{"formula": "Ni-doped Ru(10-11) (one substitutional dopant, site 4.4 Å below the surface)", "xc": "rev-vdW-DF2", "remark": "this method missed its lab check on pure metals", "energy change on replacing one Ru with Ni (solid Ru and ferromagnetic solid Ni reservoirs) [eV]": 0.38}